DFT results

compound & space group & case & method & remark & surface energy γ [J/m²] \\
\hline
B22 Ir2 Os3 V9(0001) slab & P6̄m2 & - & r²SCAN & - & 3.29 \\
O4 Se1 Te1(100) slab & Ima2 & - & r²SCAN & - & 0.41 \\
Be3B14 & R3m & (10-11) surface & r²SCAN & - & 1.82 \\
ScMo2Co3Ge3 & Imm2 & (101) surface, no spin & r2SCAN+rVV10 & may be polar & 2.46 \\